transition-state theory on ωB97M-V//r2SCAN+rVV10 run on OH-terminated amorphous SiO2 (4.1 OH nm⁻²), reaction C2H3O2* + H2 → AcOH + H* at a full inhibitor layer of acetic acid (bound by AcOH + OH* → C2H3O2* + H2O; 3.4 per nm²), supercell area 1.45 nm², p_gas = 10 Pa (remark: r2SCAN+rVV10 missed its lab check on layers' densities and losses; one patch of a glass that a learned potential made; the loss may only thin the layer; the slab has a lower form) finished: log10 of the net rate per site in s⁻¹ at 150 °C, for this reaction in the absence of competing ones = -19.7, log10 of the net rate per site in s⁻¹ at 250 °C, for this reaction in the absence of competing ones = -15.5, log10 of the net rate per site in s⁻¹ at 350 °C, for this reaction in the absence of competing ones = -12.7, log10 of the net rate per site in s⁻¹ at 450 °C, for this reaction in the absence of competing ones = -10.7